{"formula": "H-terminated 4H-SiC(0001) (one H per surface Si)", "case": "O atom (in HO2; bonded to H and O) of reacted O3 (split into OH (with H from the slab, on Si) and HO2 (with H from the slab, on Si)), coverage 1.02 per nm²", "xc": "r2SCAN+rVV10", "remark": "other products may be lower", "bonded O–H distance [Å]": 0.97, "length of the O–O bond [Å]": 1.46, "z − z(top heavy atom of the adsorbate-free surface) [Å]": 2.3}